DFT results

Calculations on interstitial H in amorphous In-Ga-Zn oxide (In:Ga:Zn = 4:1:1) (174-atom sample no. 3, Fermi level at the conduction band minimum, against ½H2) with HSE06 (relaxed in HSE06) (remark: a learned potential made the glass; the activation energy is too high, to judge by measurements) yield a combined formation (lowest) and long-range migration energy, E_f + E_b, in the +1 charge state of -0.05 eV.
With HSE06 (relaxed in HSE06), we obtain for H_i in a-In-W-Zn-O (In:W:Zn = 3:1:2) (average over samples, Fermi energy at the conduction band bottom, with respect to ½H2) (remark: a learned potential made the glass; the activation energy is too high, to judge by measurements on In-Ga-Zn oxides) a combined formation (lowest) and long-range migration energy, E_f + E_b, in the +1 charge state of 0.65 eV.
With HSE06, we obtain for hydrogen interstitial defect in a-In-Ge-O, In/Ge = 5/1 (average over samples, Fermi energy at the conduction band bottom, with respect to ½H2) (remark: a learned potential made the glass; the activation energy is too high, to judge by measurements on In-Ga-Zn oxides) a combined formation (lowest) and long-range migration energy, E_f + E_b, in the +1 charge state of -0.22 eV.
With HSE06, we obtain for interstitial H in amorphous In-W oxide (In:W = 14:1) (156-atom sample no. 2, Fermi level at the conduction band minimum, against ½H2) (remark: a learned potential made the glass; the activation energy is too high, to judge by measurements on In-Ga-Zn oxides) a combined formation (lowest) and long-range migration energy, E_f + E_b, in the +1 charge state of -0.07 eV.
With HSE06 (relaxed in HSE06), we obtain for interstitial H in amorphous In-W oxide (In:W = 5:1) (165-atom sample no. 6, Fermi level at the conduction band minimum, against ½H2) (remark: a learned potential made the glass; the activation energy is too high, to judge by measurements on In-Ga-Zn oxides) a combined formation (lowest) and long-range migration energy, E_f + E_b, in the +1 charge state of 0.60 eV.
Calculations on H_i in a-In-Ga-Zn-O (In:Ga:Zn = 10:1:1) (structure 5, 177 atoms per cell, E_F = E_C, μ = ½E(H2)) with DD-PBE0 (remark: a learned potential made the glass; the activation energy is too high, to judge by measurements) yield a combined formation (lowest) and long-range migration energy, E_f + E_b, in the +1 charge state of -0.09 eV.